[r2SCAN with HSE06 band edges] corundum-type Mg₄Ta₂O₉ (remark: only lower bounds): p-type pinning level above the valence band edge = 1.68 eV, n-type doping limit below the CBM = 0.47 eV
[HSE06 hybrid DFT] BaZnSnS₄ [Fdd2], vacancy on the Ba sublattice, crystallographic site 8a located at 0, 0, 0.5: (0/-2) defect level above the top of the valence band = 1.22 eV, (0/-2) defect level below the bottom of the conduction band = 2.19 eV
[r2SCAN+rVV10 with HSE06 band edges] BiPS₄ [Ibca], Bi self-interstitial (remark: further charges may be stable; From another starting structure this defect rearranged the whole cell, so a lower form exists, its energies are upper limits, and its levels may be wrong): (+3/+1) defect level above the top of the valence band = 1.66 eV, (+3/+1) defect level below the bottom of the conduction band = 0.63 eV
[r2SCAN+rVV10] BP₀.₂₅N₀.₇₅ [P2₁/m], random solid solution (remark: The cell didn't keep the structure that is given, since its atoms moved up to 1.9 Å from their sites and it was strained by 19%, so its values are those of a distorted form): average B–N bond length = 1.45 angstrom, average B–P bond length = 1.88 angstrom
[HSE06 hybrid DFT] PtIn6Ge2O9 [Fm-3m], Sb on Ge's site: (+1/-1) defect level above the top of the valence band = 1.77 eV, (+1/-1) defect level below the bottom of the conduction band = 0.77 eV
[r2SCAN meta-GGA] OsSbS [P2₁/c], (001) surface plane, outermost layer Sb, subsurface S: isotropic surface stress f (tensile positive) = 0.2 N/m
[r2SCAN with HSE06 band edges] La₃CuSiS₇ [P6₃], Al atom occupying a Si lattice site (remark: further charges may be stable): (0/-1) defect level above the top of the valence band = 0.45 eV, (0/-1) defect level below the bottom of the conduction band = 2.22 eV
[r2SCAN meta-GGA] Ca4ZnSn2 [R-3m], (0001) surface, ending in Ca over Sn: surface energy per unit area = 0.46 J/m2
[HSE06 hybrid DFT] Sr2Ca2As2O [I4/mmm], (001) surface, ending in Sr over As, from the bulk band edges: VBM depth below vacuum = 3.29 eV
[r2SCAN meta-GGA] molybdenite (MoS₂) [P6₃/mmc], pair made of a N atom occupying a S lattice site and a Se atom occupying a S lattice site (remark: N_S–Se_S(-1) has its parts in two layers): (0/-1) defect level above the top of the valence band = 0.12 eV
[r2SCAN+U] double perovskite Ba₂NiMoO₆, (110) surface plane, outermost layer 2 O, subsurface Ba₂NiMoO₂: magnetic moment within the atomic spheres of the uppermost Ni atoms = 1.59 μB
[r2SCAN with HSE06 band edges] tetragonal YNbO₄, Y self-interstitial (remark: further charges may be stable): number of unpaired spins in charge state +3 = 0.00, number of unpaired spins in charge state +2 = 1, number of unpaired spins in charge state 0 = 1, number of unpaired spins in charge state -1 = 0.00